With rev-vdW-DF2 on r2SCAN+rVV10 geometries, we obtain for the reaction Si-H + H2O → Si-OH + H2 of one molecule with one Si-H bond in hydrogenated amorphous Si network (H12Si108) in which 10% of the atoms are H (mean over 3 typical bonds) (remark: the same calculation in r2SCAN+rVV10 missed its lab check on reaction energies; a learned potential made the glass; some cells of the glass have a lower form) an energy of reaction (referenced to the free gas and pristine glass, with the byproduct desorbed to the gas phase, negative when favorable) of -0.54 eV.
With rev-vdW-DF2, we obtain for Al(CH3)3 adsorbed on Al/Ni-terminated NiAl(110) precovered with 0.6 iPr-amd per nm² (1.64 nm² cell, iPr-amd: N,N'-diisopropylacetamidinate) a shortest Al-Ni distance (adsorbate Al, surface Ni) of 2.61 Å, a nearest-neighbour distance from adsorbate Al to surface Al of 2.72 Å, a shortest C-Al distance (adsorbate C, surface Al) of 2.21 Å and a maximum Al-C bond length within the adsorbate of 2.21 Å.
With r2SCAN ΔSCF, we obtain for the Ga–vacancy complex (Ga_{Zn}–V_{Zn}) in wurtzite ZnO (P6_3mc) (charge -1, atom: O with 1 Ga at 1.81 Å and 2 Zn at 1.92 to 1.93 Å, 1.8 Å from the defect) (remark: such values missed their lab check) a binding-energy shift of the O 1s photoemission peak from its position in the defect-free material of -0.58 eV, an O 1s BE shift due to initial-state effects, relative to the perfect lattice of -0.80 eV and a ΔE_B(O 1s) due to final-state effects (vs. the pristine host) of 0.22 eV.
With HSE06, we obtain for a Hf monovacancy in monoclinic HfO2 (P2_1/c) (charge -3, spin 1/2, about C1 symmetry, nucleus: Hf with 7 O at 2.05 to 2.25 Å, 4.05 Å from the atom with the most spin) (remark: this charge is never the stable one; the isotropic part lacks core polarization) a smallest-magnitude principal value of the ¹⁷⁷Hf hyperfine tensor of 9.03 MHz, a ¹⁷⁷Hf principal hyperfine coupling constant (middle by magnitude) of 9.16 MHz and a largest-magnitude principal value of the ¹⁷⁷Hf hyperfine tensor of 16.5 MHz.
Calculations on the intrinsic I_1 fault on the (0001) plane in GaN (P6_3mc) (with 2×10²⁰ free holes per cm³) with LDA on r2SCAN geometries (remark: not checked against measurements) yield a planar fault energy of 18.7 mJ/m².
With r2SCAN ΔSCF on r2SCAN+rVV10 geometries, we obtain for a surface Al atom (bonded to 6 Ru and 4 Al, and to Ga of the adsorbate; 0.1 Å below the adsorbate-free surface's top heavy atom) beside intact adsorbed GaMe3 on pristine RuAl(110) (coverage 1.00 per nm²) (remark: its lab check passed, but had no case like this; its calibration, in a metal, may not carry over; at best metastable, as a reacted form is lower) a BE(Al 2p3/2) relative to the Fermi edge with single-line experimental calibration of 71.77 eV.
With r²SCAN, we obtain for HfO2:Y (Pca2₁, 6.25% cation-site substitution, 1.56% of O sites vacant for charge balance) ((111) film at -1% biaxial strain, one quasi-random Hf30Y2O63 cell, single domain, axis 1 the long one and 3 along the polarization as counted from fluorite) (remark: not checked against measurements) an elastic constant C11 of 395 GPa, an elastic constant C22 of 405 GPa, an elastic constant C33 of 403 GPa, an elastic constant C23 of 136 GPa, an elastic constant C13 of 124 GPa and an elastic constant C12 of 159 GPa.
Calculations on an O atom (bonded to 1 Ga and 2 Zn; 3.27 Å from the defect) at an O vacancy holding two H (charge +2; as one H on metal and a hydroxyl; the missing O was bonded to 1 In, 1 Ga and 1 Zn; nearest metals Ga at 1.8 Å, In at 2.1 Å, Zn at 2.6 Å, Ga at 3.1 Å and Zn at 3.8 Å) in reduced-density amorphous InGaZnO4 (ρ = 4.75 g cm⁻³) with r²SCAN (remark: not checked against measurements; a learned potential made the glass; without the cell's charged background, about 0.2 eV higher per unit of positive charge; with the core hole its sign may differ) yield an initial-state O 1s binding energy relative to the average for oxygen in the defect-free film of 0.09 eV and an initial-state O 1s core-level shift (CLS) from the same atom's binding energy in the pristine structure of 0.26 eV.
Calculations on one impact of a neutral 4 eV Xe atom on clean (111) surface of platinum (incident at 45° from the normal, on a line that passes 1.59 Å from Pt at the top and 1.69 Å from Pt at the top, slab at 0 K, depths below the host's highest atom, negative above it) with r2SCAN molecular dynamics (remark: one trajectory, not a mean) yield a projectile KE after 1.3 fs of 4.07 eV, a projectile KE after 27.2 fs of 4.10 eV, a projectile KE after 53.6 fs of 4.11 eV, a projectile KE after 80.2 fs of 3.97 eV, a projectile KE after 107.7 fs of 3.50 eV and a projectile KE after 137.3 fs of 2.35 eV.
With HSE06, we obtain for a Rh-for-Al substitution in alpha-Al2O3 (R-3c) (net spin 1 μB at charge -1 and 2 μB at charge -2) a generalized coordinate change ΔQ, charge states -1/-2 of 1.95 amu^½ Å and a largest single-atom relaxation between charge states -1 and -2 of 0.15 Å.
With transition-state theory on rev-vdW-DF2//r2SCAN+rVV10 (no better than guessing on published processes), we obtain for the initial uptake of BCl3 with no inhibitor on bare Si0.5Ge0.5(100), with buckled dimers (p(2×2)) versus amorphous SiO2 with 4.1 OH per nm² (precursor at 10 Pa) (remark: this method missed its lab check on sticking probabilities; first steps on ideal surfaces, not a film's selectivity; one patch of a glass that a learned potential made; the limits are for a further step that takes 1 s or no time; the slab has a lower form; this approach missed its lab check on selectivity; uptake on bare SiGe may be too high) a lower limit of the log10 uptake rate ratio (bare SiGe to SiO2) at 400 °C of -3.3, a lower limit of the log10 uptake rate ratio (bare SiGe to SiO2) at 500 °C of -4.4, a lower limit of the log10 uptake rate ratio (bare SiGe to SiO2) at 600 °C of -5.2, a log10 relative uptake rate on bare SiGe vs. SiO2 at 400 °C (upper limit) of 1.3, a log10 relative uptake rate on bare SiGe vs. SiO2 at 500 °C (upper limit) of 1.7 and a log10 relative uptake rate on bare SiGe vs. SiO2 at 600 °C (upper limit) of 1.9.
With LDA, we obtain for Hf0.5Zr0.5O2:Y (Pca2₁, 6.25% cation-site substitution, 1.56% of O sites vacant for charge balance) ((111) film at -1% biaxial strain, one quasi-random Hf15Zr15Y2O63 cell, single domain, axis 1 the long one and 3 along the polarization as counted from fluorite) (remark: not checked against measurements) a piezoelectric constant e33 of -1.67 C m⁻², a piezoelectric constant e31 of -0.70 C m⁻², a piezoelectric constant e32 of -1.49 C m⁻², a piezoelectric constant e15 of -0.06 C m⁻² and a piezoelectric constant e24 of 0.76 C m⁻².
Calculations on zinc blende ZnO with Sr on 16.7% of the cation sites (stress-free, one quasi-random Zn40Sr8O48 cell) with HSE06 on r2SCAN+rVV10 geometries (remark: not checked against measurements) yield a VBO vs. wurtzite phase, anion-site alignment of 0.02 eV and a ΔE_c relative to wurtzite (anion-aligned) of -0.04 eV.
With ωB97M-V/SMD//B3LYP-D4, we obtain for the second intermediate in the aqueous cleavage of the Si-N bond of Si(OH)3-NH2 (a cluster model of silicon nitride) by acid hydrolysis with H3O⁺ (4 further explicit waters, etchant at 1 mol/L, associative path; at this point: adduct) a Wiberg index of the scissile Si–N bond to the leaving group of 0.42, a q_IAO(central Si) of 1.86 e and a net atomic charge of the leaving N from IAO population analysis of -0.76 e.
Calculations on the reaction [C4H9S]* + HfCl4 → Cl* + [C4H9S]HfCl3 at a full inhibitor layer of butanethiol (bound by BuSH → C4H9S* + H*; 5.1 per nm²) on bare C54 TiSi2(001) surface (1.57 nm² cell, gas at 10 Pa) with transition-state theory on rev-vdW-DF2//r2SCAN+rVV10 (remark: not checked against measurements; a higher saddle may lie on the way; from a constrained structure, not a true saddle; other bonds change too; the slab has a lower form; with estimated vibrations) yield a lg(r_net / s⁻¹) per site, competing pathways excluded, T = 150 °C of -29.1, a lg(r_net / s⁻¹) per site, competing pathways excluded, T = 250 °C of -23.7 and a lg(r_net / s⁻¹) per site, competing pathways excluded, T = 350 °C of -20.0.
With a collision-limit estimate on r2SCAN-D4//PBE0-D3(BJ), we obtain for the gas-phase reaction GaH2(NHMe) → GaH2 + NHMe (remark: not checked against measurements) a maximum possible log10 k∞ at 200 °C, k∞ in s⁻¹ of -19.1, a maximum possible log10 k∞ at 300 °C, k∞ in s⁻¹ of -12.6 and a maximum possible log10 k∞ at 400 °C, k∞ in s⁻¹ of -8.0.
Calculations on the 36 Zn atoms in amorphous InZnO_x (In/Zn = 1/1) (defect-free, quenched sample 4) with r²SCAN (remark: not checked against measurements; a learned potential made the glass) yield a σ of the initial-state Zn 1s CLS over atoms of 0.21 eV, a most negative Zn 1s core-level binding-energy shift from the average (initial-state approximation) of -0.52 eV and a highest initial-state Zn 1s binding energy minus the mean for the same atoms of 0.53 eV.
Calculations on an H atom (neighbours In at 1.85 Å (which has 4 O), In at 1.99 Å (5 O); nearest O at 2.75 and 2.79 Å) at an O vacancy holding one H (charge +1; as H on metal; the missing O was bonded to 2 In, 1 Ga and 1 Zn; nearest metals In at 2.0 Å, In at 2.2 Å, Ga at 2.3 Å, Zn at 2.9 Å and Ga at 3.3 Å) in amorphous In-Ga-Zn oxide (In:Ga:Zn = 3:1:2) with HSE06 on r2SCAN geometries (remark: such values missed their lab check, which had only other elements; a learned potential made the glass) yield an electric quadrupole coupling constant C_Q of the ²H nucleus of 0.059 MHz and an asymmetry parameter η of the electric field gradient tensor of 0.22.
Calculations on bond scission in SiClF2* yielding SiF2* + Cl* on hexagonal MoSi2(10-11) terminated by Si atoms with r2SCAN+rVV10//rev-vdW-DF2 (remark: the same calculation in rev-vdW-DF2 missed its lab check; the saddle has no imaginary mode on a rigid slab) yield an activation energy (E_a) relative to the adsorbed reactant state of 0.12 eV.
With HSE06, we obtain for oxygen vacancy (V_O) in amorphous indium gallium zinc oxide with In:Ga:Zn = 2:1:3 (162-atom sample no. 6, Fermi level at the conduction band minimum, against ½O2) (remark: a learned potential made the glass; not checked against measurements) a sum of the lowest formation energy and the long-range migration barrier, charge +2 of 2.95 eV.
With LAK on r2SCAN geometries, we obtain for an In atom (with a share of the trapped electrons; neighbours O at 2.18, 2.22, 2.24, 2.32 and 2.36 Å; nearest metal In at 2.90 Å; 6.36 Å from the defect) at interstitial H (charge -1; as a hydroxyl; nearest metals In at 2.7 Å, In at 2.9 Å, In at 2.9 Å, In at 3.0 Å and In at 3.2 Å) in amorphous In2O3 (remark: such values missed their lab check, which had only other elements; a learned potential made the glass; the structure isn't a minimum in HSE06; it may ionize in a larger cell; metals trap two of the electrons, and in HSE06 such forms are almost never as stable as charge +1; includes a lasting rearrangement of the glass; the sign means little, as η is near 1) a ¹¹⁵In NMR quadrupolar coupling parameter C_Q of -112 MHz and an asymmetry parameter η of the electric field gradient tensor of 0.95.
Calculations on the etch step (*O)3Si(CF3) + HCl(g) → (*O)2SiCl(CF3) + *OH (HCl breaking the Si-O back bond) on α-cristobalite SiO2(101) surface with 4.9 single silanols/nm² (1.63 nm² cell) with r2SCAN+rVV10 (remark: not checked against measurements) yield a ΔE_ads prior to reaction (< 0 when bound) of -0.42 eV, a product energy minus the sum of the isolated reactant energies of 0.26 eV and a reaction energy E_rxn of product formation at the best site located, referenced to infinitely separated reactants of 0.06 eV.
Calculations on ZrCl4 on (2×1) Si0.5Ge0.5(100) with the dimer dangling bonds saturated by chlorine, one Cl per dimer atom (coverage 0.82 per nm², intact) with r2SCAN+rVV10 (remark: one random arrangement of the alloy) yield a substrate deformation energy E_def,sub of 0.01 eV, an adsorbate deformation energy of 0.03 eV, a ΔE_int of the deformed adsorbate and slab of -0.40 eV, a nonlocal vdW term of the adsorption energy of -0.27 eV, a ΔZPVE upon adsorption of 0.01 eV and a highest harmonic wavenumber of the adsorbate of 419 1/cm.
Calculations on an isolated slab with 8 metal-atom layers built from bulk ferroelectric Pca21 ZrO2 in the (011) orientation (polar axis c, with 1 × (Cl⁻ added on the positive face and H⁺ added on the negative face) per 38 Å² cell) with r2SCAN+rVV10 (remark: not checked against measurements) yield an average cation Bader charge in cation layer 7 (counted from the positive polar surface) of 2.69 e and an average cation Bader charge in cation layer 8 (counted from the positive polar surface) of 2.62 e.
With r²SCAN, we obtain for Ru (Fm-3m) (in tension along [111], other stresses relaxed) (remark: past the first instability in r2SCAN) a stiffness of the softest long-wavelength acoustic mode at a tensile strain of 5% of 96.2 GPa, a stiffness of the softest long-wavelength acoustic mode at a tensile strain of 10% of 60.3 GPa and a stiffness of the softest long-wavelength acoustic mode at a tensile strain of 15% of 46.1 GPa.
Calculations on the aqueous reaction H3PO4 + Ga(OH)2(PH2)(H2O) → P(O)(OH)2(OGa(OH)2(H2O)) + PH3 (undissociated molecules at 1 mol/L in pure water, no explicit solvent) with LC-ωPBE-D3(BJ)/SMD//B3LYP-D4 (remark: checked against only a few measurements) yield a ΔG_rxn at 25 °C of -55.5 kJ/mol.
With ωB97M-V//ωB97X-D3(BJ), we obtain for gaseous VI4 (name: vanadium tetraiodide) a vanadium 3d content of the orbital vacated by vertical electron removal of 70 %, an iodine 5p content of the orbital vacated by vertical electron removal of 28 % and an rms radius of the orbital vacated by ionization without geometry relaxation of 1.6 Å.
With r2SCAN+rVV10, we obtain for the reaction Si-C + H2O → Si-OH + H-C of one molecule with one Si-C bond in hydrogenated amorphous silicon carbonitride (SiCN:H) with 39% H (modelled as Si36N22C28H54) (at one 1.9 Å bond picked as typical, with the attacked Si bonded to 1 N and 3 C, and the leaving C to 1 H and 3 Si at angles of 104°, 110° and 121° to the bond) (remark: barely checked against measurements; the glass is a bond-switching model; probably about 0.2 eV too low, to judge by coupled cluster on molecules) a saddle-point energy (isolated molecule + pristine glass taken as zero) of 2.09 eV and an E_TS − E(lowest state of the molecule beside the bond) of 2.09 eV.
Calculations on an In atom (bonded to 5 O at 2.04 to 2.40 Å) in a-InGaZnO (In:Ga:Zn = 4:2:3) (defect-free, quenched sample 4) with LAK on r2SCAN geometries (remark: such values missed their lab check, which had only other elements; a learned potential made the glass) yield a ¹¹⁵In NMR quadrupolar coupling parameter C_Q of 265 MHz.
Calculations on an In atom (bonded to 6 O; 3.38 Å from the defect) at an O vacancy (charge +2; the missing O was bonded to 2 In and 1 Zn; nearest metals In at 2.1 Å, Zn at 2.2 Å, In at 2.6 Å, In at 3.3 Å and In at 3.4 Å) in a-InGaZnO (In:Ga:Zn = 10:1:1) with r²SCAN (remark: such values missed their lab check, which had only other elements; a learned potential made the glass) yield a ¹¹⁵In NMR quadrupolar coupling parameter C_Q of -272 MHz and an asymmetry parameter η of the electric field gradient tensor of 0.67.
Calculations on the surface reaction CH2CH* + O* ⟶ CH2C* + OH* on the Rh(211) slab with rev-vdW-DF2 yield a C-H bond length in the transition state (breaking bond) of 1.29 Å, a TS H···O distance (bond formation) of 1.39 Å, a TS imaginary mode frequency with a frozen slab (absolute value) of 1236 1/cm, a net atomic Bader charges summed over the adsorbate in the transition state of -0.85 e and a ZPVE correction to the forward barrier height of -0.17 eV.
With r2SCAN-D4/SMD//B3LYP-D4, we obtain for the wet-etch step in which HF in water breaks the Si-N bond of the SiCN cluster model Si(CH3)2(NH2)-NHSiH3 (3 further explicit waters, etchant at 1 mol/L, an alternative to the lowest path found, associative path) (remark: this method missed its lab check; ωB97M-V's Si-N barriers are far below those from measured etch rates) a ΔG‡(25 °C, largest rise from reactants or any earlier minimum) of 71.9 kJ/mol.